Computed values

formula	space group	case	functional	work function [eV]
Co₂PtNi₂	-	(10-11)-oriented film, ~9 Å thick, indexed on the ordered crystal's axes, outermost Co replaced by Pd	DFT (r2SCAN)	4.85
HfNiGe (100) surface	Pnma, #62	t_film = 6.4 Å	SG4	4.44
AgSn₄Se₅ (110) surface	I4/m, #87	t_film = 6.5 Å	PBEsol+D3	4.29
SrPdAgAs₂ (100) surface	P4/nmm, #129	t_film = 4.4 Å	DFT (r2SCAN)	3.82
WMo₂ReS₈	Cm, #8	atomically thin sheet, number of layers: 1	rev-vdW-DF2	4.28
YTiNbIr2	I-4m2	(100) surface, 6.5 Å film	DFT (r2SCAN)	4.10
Y2Ni2Cu3	C2/m	(100) surface, 13.2 Å film	DFT (r2SCAN)	3.11
BaSrCu₂Si₂ (11-20) surface	P-3m1, #164	t_film = 8.2 Å	DFT (LDA)	2.84
PdAgZn₂ (110) surface	Fm-3m, #225	t_film = 8.7 Å	r2SCAN+D3(BJ)	4.72
ZrNiGe	P63mc	(11-20) surface, 4.1 Å film	r2SCAN+rVV10	4.45
Pt₂Sn (100) surface	I4/mmm, #139	t_film = 5.9 Å	r2SCAN+SOC	4.91
Ta₃Nb₄Rh	-	(110)-oriented film, thickness ~9 Å, V replacing the outermost Nb atoms	DFT-PBEsol	4.49